Simulation summary

Calculations on Ta2O5–SiO2–La2O3 glass (70.5 mol% Ta2O5, 21.4 mol% SiO2, 8 mol% La2O3) with r2SCAN (remark: a learned potential made the glass) yield a static dielectric constant ε0 of 16.2. Calculations on Ge38As14Se48 glass (at.%) with r²SCAN with HSE06's shift (remark: a learned potential made the glass) yield an index of refraction at 1550 nm of 3.286. Calculations on non-crystalline Co87B13 (at.%) with r2SCAN (remark: a learned potential made the glass) yield a density of 8.586 g/cm3, a ⟨CN⟩ of 12.4, an average bond distance of 2.438 Å and a ΔEf of 0.0663 eV/atom. Calculations on Al2O3–SrO glass (60 mol% Al2O3, 40 mol% SrO) with r²SCAN+rVV10 (remark: a learned potential made the glass) yield a density of 3.390 g/cm3, an E of 94.7 GPa, an average number of nearest neighbors per cation of 4.84, an average bond distance of 2.054 Å and a ΔEf of -3.25 eV/atom. Calculations on As27Te59.9Se13.1 glass (at.%) with a learned potential yield a density of 5.332 g/cm3, a number of atoms per unit volume of 30.01 atoms/nm³ and a ⟨r⟩ of 2.456. With r2SCAN, we obtain for amorphous Si50Ca32Y18 oxynitride with 24% N (remark: a learned potential made the glass) a static dielectric constant ε0 of 11.9. Calculations on Hf0.68Ba0.32O0.67N0.67 glass with r²SCAN with HSE06's shift (remark: a learned potential made the glass) yield a calculated optical gap E_opt from Tauc extrapolation of 3.24 eV and an index of refraction at 633 nm of 2.269. Calculations on La2O3–Nb2O5 glass (88 mol% La2O3, 12 mol% Nb2O5) with r²SCAN with HSE06's shift (remark: a learned potential made the glass) yield a calculated optical gap E_opt from Tauc extrapolation of 4.64 eV and an index of refraction at 633 nm of 2.101. Calculations on amorphous Ge89Zn11 oxide with r2SCAN (remark: a learned potential made the glass) yield a static dielectric constant ε0 of 6.50. Calculations on La2O3–SiO2–TiO2 glass (31.6 mol% La2O3, 61.8 mol% SiO2, 6.6 mol% TiO2) with a learned potential yield a density of 4.532 g/cm3, a number of atoms per unit volume of 68.22 atoms/nm³ and a coordination number averaged over all cations of 5.689. Calculations on Ge23Se38S39 glass (at.%) with r2SCAN (remark: a learned potential made the glass) yield a static dielectric constant ε0 of 6.16. With r²SCAN with HSE06's shift, we obtain for Al2O3–ZrO2–Nb2O5 glass (52.8 mol% Al2O3, 42.5 mol% ZrO2, 4.7 mol% Nb2O5) (remark: a learned potential made the glass) a calculated optical gap E_opt from Tauc extrapolation of 4.73 eV and an index of refraction at 633 nm of 1.894. With r2SCAN, we obtain for HfO2–Al2O3–TiO2 glass (79.3 mol% HfO2, 11.7 mol% Al2O3, 8.9 mol% TiO2) (remark: a learned potential made the glass) a static dielectric constant ε0 of 17.1. Calculations on In2O3-ZnO glass (molar ratio 52.7:47.3) with r²SCAN with HSE06's shift (remark: a learned potential made the glass) yield an index of refraction at 633 nm of 2.160. With r²SCAN with HSE06's shift, we obtain for Si13Te87 glass (at.%) (remark: a learned potential made the glass) an index of refraction at 1550 nm of 4.371. With r²SCAN with HSE06's shift, we obtain for HfO2–La2O3–SiO2 glass (64.8 mol% HfO2, 11.7 mol% La2O3, 23.5 mol% SiO2) (remark: a learned potential made the glass) a calculated optical gap E_opt from Tauc extrapolation of 5.73 eV and an index of refraction at 633 nm of 1.979.